DFT results

With r2SCAN meta-GGA, we obtain for trigonal Cl$_{6}$HgKTl (P312) a bulk modulus of 17 GPa. With SevenNet-l3i5 (machine-learned potential), we obtain for In3CdBi (P21/m) (remark: doubtful: it relaxed to a cell whose proportions differ from the given one's by over 8%) a bulk modulus of 31 GPa. Calculations on orthorhombic Ge$_{2}$Hf$_{2}$Pd$_{4}$Si$_{2}$Zr (Immm) with PET-OMat-S (machine-learned potential) yield a bulk modulus of 157 GPa. Calculations on triclinic Se$_{3}$Sr$_{2}$ (P$\bar{1}$) with PET-OMAD-S (machine-learned potential) yield a bulk modulus of 41 GPa.